{"compound": "LaCoAl5", "space_group": "P4/mmm", "system": "at 6 GPa", "method": "DFT (r2SCAN)", "lattice constant a [Å]": 4.193, "lattice constant c [Å]": 6.916, "density [g/cm³]": 4.543, "mean distance to the nearest neighbour [Å]": 2.597, "shortest distance from Co to its first shell of neighbours [Å]": 2.450, "longest distance from Co to its first shell of neighbours [Å]": 2.450}